revTPSS run on tetragonal Mn₂V (I4/mmm, no. 139) finished: cell volume per atom = 11.0 Å^3/atom